formula	system	theory	remark	mean ICOHP of the intact Ge–Ge back bonds before modification, for surface Ge bonded to 1 F of the added atoms [eV]	average back-bond ICOHP to Ge after surface modification (unbroken bonds, surface Ge with 1 added F) [eV]
Ge(100) slab with F surface coverage of 6.3 atoms per square nanometre, built from the bare p(2×2) surface with buckled dimers	1.28 nm² cell	r2SCAN+rVV10	from a provisional projection	-4.86	-5.14